Computed values

## monoclinic VMo2Nb3C2N4 (space group Cm, #8)
r2SCAN+rVV10 results
density of states within about 0.4 eV of the Fermi level: 0.383 states/eV per atom

## CoAu2SnIn (space group P3m1), no spin
PBEsol results
density of states within about 0.4 eV of the Fermi level: 0.769 states/eV per atom
energy relative to the ferromagnetic start: 9.94 meV per Co atom

## tetragonal Bi2SnGaAl (space group P4/nmm, #129)
r2SCAN-L results
density of states within about 0.4 eV of the Fermi level: 0.533 states/eV per atom

## trigonal GeSiC2 (space group P3m1, #156)
optB88-vdW results
density of states within about 0.4 eV of the Fermi level: 0.161 states/eV per atom